[r2SCAN] W at the Σ7 (321)[-111] symmetric tilt grain boundary in fcc Rh, substituting for Rh, 1.23 solute atoms per nm² (remark: the solute's site lies off the boundary plane): minimum W-Rh internuclear distance = 2.59 Å, Bader charge qB of the W impurity = 1.18 e, expansion normal to the boundary relative to the clean boundary = 0.01 Å